DFT results

At the HISS level, a Ca_Ga-V_Ga pair in monoclinic gallium oxide (on Ga bonded to 4 O at 1.84 Å on average and Ga bonded to 6 O at 2.00 Å on average, magnetization 0 μB per cell at charge -2 and 1 μB per cell at charge -3, not the lowest-energy form at charge -2) (remark: one charge is never the lowest (negative U); may be a broken-symmetry spin state; the pair isn't bound at some charges; an unsure charge correction; the carrier's state changes on the way, so the curve is extrapolated; from an extrapolated curve; such barriers missed their lab check, and real ones can be far lower) shows a classical capture barrier from the configuration-coordinate curves (electron capture at charge -2) of 0.40 eV. At the DD-r2SCAN level, Pd_Ti in rutile titanium dioxide (net spin moment: 0 μB for charge 0, 1 μB for charge -1) (remark: depends on the cell's size; the host also self-traps holes; such barriers missed their lab check, and real ones can be far lower) shows a classical capture barrier from the configuration-coordinate curves (hole capture at charge -1) of 0.23 eV and a Marcus capture barrier (hole capture at charge -1) of 0.24 eV. According to DD-r2SCAN, a V_Hf-V_O pair in baddeleyite-type hafnium oxide (at the O site with 3 Hf neighbors (average distance 2.08 Å), spin moment 0 μB in the -2 charge state and 1 μB in the -3 charge state, with the -3 charge state in a metastable structure) (remark: from an extrapolated curve; such barriers missed their lab check, and real ones can be far lower) has a classical capture barrier from the configuration-coordinate curves (electron capture at charge -2) of 0.05 eV and a Marcus capture barrier (electron capture at charge -2) of 0.05 eV. At the DD-r2SCAN level, F on O's site next to a vacancy of O in alpha-Al2O3 (R-3c) (net spin 0 μB at charge +1 and 1 μB at charge 0, in a metastable form at charge +1) (remark: from an extrapolated curve; such barriers missed their lab check, and real ones can be far lower) shows a classical capture barrier from the configuration-coordinate curves (electron capture at charge +1) of 0.05 eV. At the DD-r2SCAN level, a Si_Ga-V_In pair in InGaZnO₄ (IGZO) (P2/m, No. 10) (cations ordered, In site, first shell of 6 O with mean distance 2.19 Å, m_tot = 1 μB at q = -1 and 0 μB at q = -2) (remark: from an extrapolated curve; such barriers missed their lab check, and real ones can be far lower) shows a classical capture barrier from the configuration-coordinate curves (hole capture at charge -2) of 0.14 eV. At the DFT (r2SCAN) level, a vacancy of Si next to interstitial H in beta-Si3N4 (P63/m) (net spin 0 μB at charge -1 and 1 μB at charge -2, in a metastable form at charge -1) (remark: a lower electronic state was found; one charge is never the lowest (negative U); such barriers missed their lab check, and real ones can be far lower) shows a classical capture barrier from the configuration-coordinate curves (hole capture at charge -2) of 0.10 eV and a Marcus capture barrier (hole capture at charge -2) of 0.10 eV. At the hybrid DFT (HSE06) level, Si_Y in cubic yttrium oxide (Ia3̄, No. 206) (at the Y site with 6 O neighbors (average distance 2.28 Å), spin moment 1 μB in the 0 charge state and 0 μB in the -1 charge state, with the 0 charge state in a metastable structure) (remark: it has rearranged away from the named sites; one charge is never the lowest (negative U); such barriers missed their lab check, and real ones can be far lower) shows a classical capture barrier from the configuration-coordinate curves (electron capture at charge 0) of 0.04 eV and a Marcus capture barrier (electron capture at charge 0) of 0.03 eV. According to hybrid DFT (HSE06), a P_Si-Sn_Si pair in alpha-quartz silica (spin-polarized, total moment 1 μB at charge state 0 and 0 μB at charge state -1, not the lowest-energy structure but a metastable one at charge state -1) (remark: such barriers missed their lab check, and real ones can be far lower) has a classical capture barrier from the configuration-coordinate curves (electron capture at charge 0) of 0.20 eV, a Marcus capture barrier (electron capture at charge 0) of 0.16 eV and a Marcus capture barrier (hole capture at charge -1) of 2.25 eV. According to DD-r2SCAN, Cr_La in hexagonal lanthanum oxide (net spin moment: 3 μB for charge 0, 4 μB for charge -1) (remark: one vibration describes it poorly; the host also self-traps holes; from an extrapolated curve; such barriers missed their lab check, and real ones can be far lower) has a classical capture barrier from the configuration-coordinate curves (hole capture at charge -1) of 1.74 eV. At the DD-r2SCAN level, Sc_Si in beta-silicon carbide (net spin moment: 0 μB for charge +1, 1 μB for charge 0) (remark: the spin is unsure; may be a broken-symmetry spin state; from an extrapolated curve; such barriers missed their lab check, and real ones can be far lower) shows a classical capture barrier from the configuration-coordinate curves (hole capture at charge 0) of 0.03 eV and a Marcus capture barrier (hole capture at charge 0) of 0.03 eV. At the HISS level, As_N in wurtzite aluminum nitride (P6₃mc, No. 186) (net spin moment: 2 μB for charge +2, 1 μB for charge +1) (remark: the spin is unsure; from an extrapolated curve; such barriers missed their lab check, and real ones can be far lower) shows a classical capture barrier from the configuration-coordinate curves (hole capture at charge +1) of 0.02 eV. According to hybrid DFT (HSE06), Co_Hf in HfSiO₄ (hafnium silicate) (I4₁/amd, No. 141) (net spin moment: 6 μB for charge +1, 5 μB for charge 0) (remark: the same atoms are lower as another defect; the spin is unsure; the carrier changes its orbital on the way; a real capture probably passes through an excited state; from an extrapolated curve; such barriers missed their lab check, and real ones can be far lower) has a classical capture barrier from the configuration-coordinate curves (hole capture at charge 0) of 0.14 eV and a Marcus capture barrier (hole capture at charge 0) of 0.15 eV. According to DD-r2SCAN, Cu_Zr in monoclinic zirconia (net spin moment: 3 μB for charge +2, 2 μB for charge +1) (remark: the same atoms are lower as another defect; the spin is unsure; the host also self-traps holes; from an extrapolated curve; such barriers missed their lab check, and real ones can be far lower) has a classical capture barrier from the configuration-coordinate curves (hole capture at charge +1) of 0.05 eV and a Marcus capture barrier (hole capture at charge +1) of 0.06 eV. At the hybrid DFT (HSE06) level, Ca on Ga's site next to a vacancy of Ga in wurtzite GaN (P63mc) (net spin 0 μB at charge 0 and 1 μB at charge -1) (remark: such barriers missed their lab check, and real ones can be far lower) shows a classical capture barrier from the configuration-coordinate curves (electron capture at charge 0) of 0.07 eV, a Marcus capture barrier (electron capture at charge 0) of 0.06 eV and a Marcus capture barrier (hole capture at charge -1) of 0.14 eV. According to DD-r2SCAN, an Au_Si-Se_Si pair in diamond cubic silicon (Fd3̄m, No. 227) (net spin moment: 1 μB for charge 0, 0 μB for charge -1) (remark: from an extrapolated curve; such barriers missed their lab check, and real ones can be far lower) has a classical capture barrier from the configuration-coordinate curves (electron capture at charge 0) of 0.00 eV and a classical capture barrier from the configuration-coordinate curves (hole capture at charge -1) of 1.16 eV. According to DFT (r2SCAN), N_O in tetragonal germanium dioxide (net spin moment: 0 μB for charge +3, 1 μB for charge +2) (remark: it has rearranged away from the named sites; one charge is never the lowest (negative U); the same atoms are lower as another defect; one vibration describes it poorly; one charge would lose its carrier to a band; such barriers missed their lab check, and real ones can be far lower) has a classical capture barrier from the configuration-coordinate curves (hole capture at charge +2) of 1.21 eV. At the hybrid DFT (HSE06) level, La_Zr in ZrSiO₄ (zirconium silicate) (I4₁/amd, No. 141) (net spin moment: 1 μB for charge 0, 0 μB for charge -1) (remark: the carrier changes its orbital on the way; depends on the cell's size; from an extrapolated curve; such barriers missed their lab check, and real ones can be far lower) shows a classical capture barrier from the configuration-coordinate curves (hole capture at charge -1) of 0.11 eV. At the HISS level, interstitial As in zinc-blende GaAs (F-43m) (net spin 0 μB at charge +1 and 1 μB at charge 0, in a metastable form at charge 0) (remark: one vibration describes it poorly; such barriers missed their lab check, and real ones can be far lower) shows a classical capture barrier from the configuration-coordinate curves (electron capture at charge +1) of 0.06 eV. At the HISS level, Br on O's site in bixbyite In2O3 (Ia-3) (net spin 1 μB at charge +2 and 0 μB at charge +1) (remark: such barriers missed their lab check, and real ones can be far lower) shows a classical capture barrier from the configuration-coordinate curves (electron capture at charge +2) of 0.32 eV and a Marcus capture barrier (electron capture at charge +2) of 0.40 eV. According to DD-r2SCAN, a Bi_Ge-S_Ge pair in diamond-cubic germanium (net spin moment: 1 μB for charge 0, 0 μB for charge -1) (remark: it has rearranged away from the named sites; one charge is never the lowest (negative U); from an extrapolated curve; such barriers missed their lab check, and real ones can be far lower) has a classical capture barrier from the configuration-coordinate curves (electron capture at charge 0) of 0.06 eV, a Marcus capture barrier (electron capture at charge 0) of 0.05 eV and a Marcus capture barrier (hole capture at charge -1) of 0.08 eV.